Calculated properties

formula & space group & system & method & net moment [μB/atom] \\
\hline
NiCu3 & R-3m & (11-20) surface, 5.0 Å film & PBE & 0.11 \\